Computed values

GaAlO3 (R3) by GGA-PBE => energy relative to the R32 order -0.154 meV/atom